{"formula": "CuAl2AsSe2", "sg": "I-4m2, tetragonal", "case": "free holes", "xc": "HSE06 with spin–orbit coupling", "thermopower at 900 K for a doping level of 1e+18 cm⁻³ [uV/K]": 718, "thermopower at 900 K for a doping level of 1e+19 cm⁻³ [uV/K]": 520, "thermopower at 900 K for a doping level of 1e+20 cm⁻³ [uV/K]": 327, "thermopower at 900 K for a doping level of 1e+21 cm⁻³ [uV/K]": 159}